Computed values

- hexagonal NiSc₂B₂ (P-6m2, #187): r²SCAN computed band-gap energy 0.00 eV
- hexagonal RhAlO₃ (P6₃/mmc, #194): HSE computed band-gap energy 3.85 eV
- orthorhombic perovskite PaNaO₃: HSE computed band-gap energy 5.08 eV
- trigonal HgPbSe₂ (P3m1, #156): HSE computed band-gap energy 1.05 eV